Calculated properties

HfZrTi2Se8 (No. 12), two-dimensional structure, 1-layer slab
functional: rVV10
energy of formation: -1.1 eV/atom

Zr2RhAu6 (No. 12)
functional: PBEsol
theoretical band gap: 0.0 eV

MgZn5S5Se (No. 6), neutral V_S (site 3 of 5), 24-atom simulation cell
functional: PBEsol
theoretical widest gap near the Fermi level: 1.527 eV
theoretical gap between filled and empty levels: 1.527 eV

V3Mo5N8 (No. 10)
functional: rMS-RPBEl
density of states within about 0.4 eV of the Fermi level: 0.364 states/eV per atom

Zn4Si3GeO12 (No. 8)
functional: HSE06
remark: doubtful: it includes the strain energy of another functional's geometry
energy of mixing from ZnSiO3 and ZnGeO3 in the Ibam structure: 11.97 meV/atom

Ti6GeSi2 (No. 157), neutral V_Ti (4-fold site), 54-atom host supercell, chemical potentials taken from the elemental phases
functional: LDA
remark: doubtful: it includes the strain energy of another functional's geometry
defect formation energy: 2.9 eV

Sn4AsSeS2 (No. 10), I_S (site 1 of 2), substitution level 1/8
functional: PBEsol
density of states within about 0.4 eV of the Fermi level: 0.339 states/eV per atom

Ba3Sn2O7 (No. 139), substitutional vanadium impurity at the tin site, substitution level 1/4
functional: HSE06
theoretical gap between filled and empty levels: 2.997 eV
net spin moment of the cell: 1 μB
largest spin moment on one atom: 0.984 μB

Ru3Co3Ge2Si4 (No. 38), neutral Co_Ge, 36-atom host supercell, chemical potentials taken from the elemental phases
functional: r²SCAN
defect formation energy: -0.1 eV

Ti2CoPd (No. 123)
functional: MACE-MPA-0 (machine-learned potential)
shear modulus (Hill average): 37.27 GPa
Young's modulus (Hill average): 102.2 GPa
elastic constant C11: 178.6 GPa
elastic constant C12: 84.31 GPa
elastic constant C13: 119.6 GPa
elastic constant C33: 217.4 GPa

Hg4ZnSe2Te3 (100) surface (No. 44), film thickness 6.6 Å
functional: PBEsol+D3
ionization energy: 5.0 eV

Cs2NaTlF6 (No. 225)
functional: HSE06
theoretical widest gap near the Fermi level: 5.701 eV
theoretical gap between filled and empty levels: 5.701 eV

WCu4Al3, (110)-cut slab, approx. thickness 8 Å, Ir instead of the outermost Al
functional: PBEsol
work function: 4.9 eV

Zr3Fe2Ir (110) surface (No. 123), film thickness 9.0 Å
functional: r²SCAN
net moment: 0.4 μB/atom

FeCoPtNi5 (No. 123), neutral V_Fe, 32-atom simulation cell
functional: PBEsol
density of states within about 0.4 eV of the Fermi level: 1.229 states/eV per atom
spin polarisation near the Fermi level: -55.32 %
net spin moment of the cell: 29.48 μB
largest spin moment on one atom: 2.819 μB

r-boron nitride (No. 160), Si_N, substitution level 1/32
functional: HSE06
remark: doubtful: it includes the strain energy of another functional's geometry
substitution energy: 8.1 eV

FrK2F3 (No. 164)
functional: r²SCAN
energy of formation: -2.8 eV/atom

Zr2Ni3Sn2 (11-20) surface (No. 160), film thickness 10.9 Å
functional: PBEsol
theoretical band gap: 0.0 eV

YZrB4 (No. 191), neutral V_B, 24-atom simulation cell
functional: r²SCAN
density of states within about 0.4 eV of the Fermi level: 0.275 states/eV per atom

alpha-gadolinium sesquisulfide (001) surface, film thickness 22.6 Å
functional: r²SCAN
largest spin moment on one atom: 6.787 μB

zinc silicon nitride (No. 122)
functional: M06-2X
theoretical band gap: 7.6 eV

Ti8Ir2Ga (No. 12)
functional: PET-OMAD-S (machine-learned potential)
volume: 15 Å³/atom

Hf3ZrBi2As2 (No. 156), P_As (next to 6 Hf), substitution level 1/8
functional: PET-OMAD-S (machine-learned potential)
substitution energy: -0.9 eV

MgY2Ag (No. 225)
functional: r²SCAN
lattice constant a: 7.427 Å